Calculated properties

| formula | space group | case | theory | electron work function [eV] |
|---|---|---|---|---|
| SrAuAs | P63/mmc | (10-12) surface | DFT (r2SCAN) | 3.31 |
| Nb5Si3 | I4/mcm | (101) surface | DFT (r2SCAN) | 3.91 |
| (1 1 0)-oriented MgRu2Sb surface | Fm-3m | - | r2SCAN+rVV10 | 4.43 |
| (1 0 1)-oriented La6Ge3N2 surface | I4/mmm | - | DFT (r2SCAN) | 2.28 |
| (2 1 0)-oriented NiPdTe surface | Pnma | spin-restricted | DFT (r2SCAN) | 4.59 |
| (11-20)-oriented SrAcIn surface | P6_3/mmc | - | DFT (r2SCAN) | 3.08 |
| (1 2 0)-oriented Hf3P surface | P4_2/n | - | DFT (r2SCAN) | 3.61 |
| (2 0 -3)-oriented Hf5O2N5 surface | C2/m | - | DFT (r2SCAN) | 4.09 |
| (1 0 0)-oriented ZrRhGe surface | Pnma | - | DFT (r2SCAN) | 2.79 |
| (1 1 2)-oriented TiIr surface | P4/mmm | - | DFT (r2SCAN) | 4.01 |
| (10-12)-oriented Zr5Pb3 surface | P6_3/mcm | - | r2SCAN+rVV10 | 4.09 |
| Y4Se3S | R-3m | (01-15) surface | DFT (r2SCAN) | 2.92 |
| (3 1 1)-oriented Ta5Nb2W5 surface | C2/m | - | DFT (r2SCAN) | 4.74 |
| hexagonal MnPtGa | P63/mmc | (10-13) surface | DFT (r2SCAN) | 4.31 |
| (1 1 3)-oriented TiPd5Ge surface | P4/mmm | - | DFT (r2SCAN) | 4.88 |
| SrRh2P2 | I4/mmm | (001) surface | DFT (r2SCAN) | 1.65 |
| (1 0 1)-oriented HfRuB2 surface | Pnma | - | DFT (r2SCAN) | 3.31 |
| Fe3GaAl2 | Pmmm | (001) surface | DFT (r2SCAN) | 4.43 |
| (0 0 1)-oriented KSrBi2 surface | C2/m | - | DFT (r2SCAN) | 2.51 |
| (10-13)-oriented DyZnGa surface | P6_3/mmc | - | DFT (r2SCAN) | 3.53 |
| SrPd3Bi2 | C2/m | (111) surface | DFT (r2SCAN) | 3.54 |
| (1 0 0)-oriented delta-FeAl3Si2 surface | Pbcn | spin-restricted | DFT (r2SCAN) | 4.62 |
| La16MgPd15Sb32 | I-42m | (001) surface | r2SCAN+rVV10 | 4.09 |
| Sc5C | C2/m | (101) surface | DFT (r2SCAN) | 3.01 |